Calculated properties

At the r²SCAN+SOC level, Sn substituting for Bi (site 1 of 2) in Ni2InBi (P-6m2) (1 in 9) shows a density of states within about 0.4 eV of the Fermi level of 0.603 states/eV per atom. According to N12, orthorhombic Mn2IrRh2PtAlGa (I212121) has a density of states within about 0.4 eV of the Fermi level of 0.393 states/eV per atom, a spin polarisation near the Fermi level of 28.54 % and a largest spin moment on one atom of 3.497 μB. At the LDA level, a W atom occupying a Pd lattice site (W_{Pd}) in tetragonal TaPd (P4/nmm) (25% W) shows a density of states within about 0.4 eV of the Fermi level of 0.779 states/eV per atom. According to MS1, tetragonal Fe2ZnAl (I4/mmm) has a density of states within about 0.4 eV of the Fermi level of 0.437 states/eV per atom, a spin polarisation near the Fermi level of -30.70 % and a largest spin moment on one atom of 2.124 μB. According to rVV10, a S atom occupying a Te lattice site (S_{Te}) (site 3 of 3) in triclinic In2Sb2Se3Te3 (P1) (1 in 9) has a density of states within about 0.4 eV of the Fermi level of 0.324 states/eV per atom. At the MGGAC level, a neutral vanadium vacancy defect (Va_{V}) in trigonal Hf2VN3 (P-3m1) (24-atom cell) (remark: doubtful: the run may have ended in a false, metastable or unconverged electronic or spin state) shows a density of states within about 0.4 eV of the Fermi level of 0.365 states/eV per atom, a spin polarisation near the Fermi level of 11.96 %, a net spin moment of the cell of 0.466 μB and a largest spin moment on one atom of 0.101 μB. At the PBEsol level, orthorhombic Sr3MgPd3 (Cmcm) shows a density of states within about 0.4 eV of the Fermi level of 0.438 states/eV per atom, a shear modulus (Hill average) of 22.67 GPa, a Young's modulus (Hill average) of 58.79 GPa, a Poisson's ratio (Hill average) of 0.297, a longitudinal speed of sound in a polycrystal of 3.714 km/s and a transverse speed of sound in a polycrystal of 1.997 km/s. According to SOGGA, Ti2Co3Ni (R-3m) has a density of states within about 0.4 eV of the Fermi level of 1.412 states/eV per atom. According to r²SCAN, a Ca atom occupying an Y lattice site (Ca_{Y}) in cubic YPb3 (Pm-3m) (25% Ca) has a density of states within about 0.4 eV of the Fermi level of 0.510 states/eV per atom. According to r²SCAN, a neutral Zr vacancy defect (Vac_{Zr}) (site 2 of 3) in tetragonal Zr5Ru (P4/mmm) (24-atom cell) has a density of states within about 0.4 eV of the Fermi level of 1.092 states/eV per atom. At the SCAN+rVV10 level, hexagonal Pt2B (P63/mmc) shows a density of states within about 0.4 eV of the Fermi level of 0.485 states/eV per atom. At the r²SCAN level, Ca substituting for Ba (next to 3 O) in Ba6IrO2 (C2/m) (1 in 18) shows a density of states within about 0.4 eV of the Fermi level of 0.651 states/eV per atom. According to HSE06, neutral interstitial C (C_{i}) in monoclinic Zr4SiC2 (P21/m) (28-atom cell) has a density of states within about 0.4 eV of the Fermi level of 0.340 states/eV per atom. According to r²SCAN, tetragonal LaPdZnGe2 (I-4m2) has a density of states within about 0.4 eV of the Fermi level of 0.245 states/eV per atom. At the PBEsol level, Ga substituting for Al (next to 12 Ti) in Ti8Al3 (C2/m) (1 in 9) shows a density of states within about 0.4 eV of the Fermi level of 1.065 states/eV per atom. According to HISS, a Ba atom occupying a La lattice site (Ba_{La}) in rhombohedral La2BiS (R-3m) (1 in 14) has a density of states within about 0.4 eV of the Fermi level of 0.348 states/eV per atom. According to PBEsol, a C atom occupying a N lattice site (C_{N}) (next to 3 Sc and 3 Zr) in rhombohedral Sc3Zr5N8 (R-3m) (1 in 16) has a density of states within about 0.4 eV of the Fermi level of 0.251 states/eV per atom. According to rVV10, 1T-NbS2 (P-3m1) has a density of states within about 0.4 eV of the Fermi level of 0.558 states/eV per atom, a shear modulus (Hill average) of 29.78 GPa, a Young's modulus (Hill average) of 73.69 GPa, an elastic constant C11 of 146.3 GPa, an elastic constant C12 of 33.53 GPa and an elastic constant C13 of 15.04 GPa. At the optB88-vdW level, a neutral V-on-Sb antisite (next to 10 Ti) in Ti10VSb5 (C2) (32-atom cell) shows a density of states within about 0.4 eV of the Fermi level of 1.087 states/eV per atom. At the rev-vdW-DF2 level, tetragonal Nb2Pd (P4/nmm) shows a density of states within about 0.4 eV of the Fermi level of 0.836 states/eV per atom. According to r²SCAN, tetragonal Mo3B2 (P4/mbm) has a density of states within about 0.4 eV of the Fermi level of 0.486 states/eV per atom. According to r²SCAN+rVV10, a neutral Ti vacancy defect (Vac_{Ti}) (site 3 of 3) in tetragonal ordered Zr0.25Ti0.75Fe (P4/mmm) (32-atom cell) (remark: doubtful) has a density of states within about 0.4 eV of the Fermi level of 0.445 states/eV per atom. At the HSE06 level, a Se atom occupying a Te lattice site (Se_{Te}) in orthorhombic La2NTe (Cccm) (1 in 8) shows a density of states within about 0.4 eV of the Fermi level of 0.431 states/eV per atom. According to r²SCAN+rVV10, a Cu atom occupying a Mg lattice site (Cu_{Mg}) in tetragonal MgZrRuRh (P4mm) (1 in 8) has a density of states within about 0.4 eV of the Fermi level of 0.485 states/eV per atom. According to TM, a neutral Zr-on-Co antisite in ZrNbCo4 (F-43m) (24-atom cell) has a density of states within about 0.4 eV of the Fermi level of 1.362 states/eV per atom, a spin polarisation near the Fermi level of -12.79 %, a net spin moment of the cell of 5.45 μB and a largest spin moment on one atom of 0.716 μB. At the HSE06 level, cubic Ti3Sn (Pm-3m) shows a density of states within about 0.4 eV of the Fermi level of 0.884 states/eV per atom. At the PBEsol level, a neutral Ge vacancy (site 1 of 2) in LaYFe2CGe2 (Cm) (28-atom cell) shows a density of states within about 0.4 eV of the Fermi level of 0.660 states/eV per atom, a spin polarisation near the Fermi level of -7.06 %, a net spin moment of the cell of 1.814 μB and a largest spin moment on one atom of 1.269 μB. At the PBEsol level, an Ag atom occupying a Ni lattice site (Ag_{Ni}) (next to 10 Cu and 2 Ni) in monoclinic Ni5Cu7 (C2/m) (1 in 15) shows a density of states within about 0.4 eV of the Fermi level of 1.080 states/eV per atom. At the AM05 level, a neutral Ni-on-Bi antisite in Ni2In2Bi (P3m1) (30-atom cell) shows a density of states within about 0.4 eV of the Fermi level of 0.511 states/eV per atom. According to PBEsol, orthorhombic Ba3Zn11 (Immm) has a density of states within about 0.4 eV of the Fermi level of 0.485 states/eV per atom, a shear modulus (Hill average) of 17.91 GPa, a Young's modulus (Hill average) of 47.56 GPa, a highest zone-centre vibration of the computed cell of 165.4 cm⁻¹, a Poisson's ratio (Hill average) of 0.328 and a longitudinal speed of sound in a polycrystal of 3.292 km/s. At the r²SCAN+D3(BJ) level, a neutral S vacancy (site 1 of 10) in Nb4MoS10 (R3m) (45-atom cell) shows a density of states within about 0.4 eV of the Fermi level of 0.529 states/eV per atom. At the PBEsol level, orthorhombic EuHgSnS4 (Ama2) shows a density of states within about 0.4 eV of the Fermi level of 1.322 states/eV per atom, a spin polarisation near the Fermi level of 88.18 % and a largest spin moment on one atom of 6.748 μB.